DFT results

amorphous indium gallium oxide with an atomic In:Ga ratio of 2:1, O atom (bonded to 2 In and 1 Ga at 1.81 to 2.12 Å), non-defective cell, melt-quench realization 1 by LAK on r2SCAN geometries (remark: such values missed their lab check; a learned potential made the glass) → ¹⁷O quadrupole coupling constant (C_Q) 4.91 MHz
F_O defect in a-In-Ga-Zn-O with a cation ratio of In:Ga:Zn = 3:1:2, averaged over sites, Fermi level at E_C, chemical potentials from ½F2 and ½O2 by r2SCAN (remark: a learned potential made the glass; not checked against measurements; some sites trap no further electrons; some of its traps are shallow in r2SCAN, and may ionise in a larger cell) → E_f (q = -1) 0.78 eV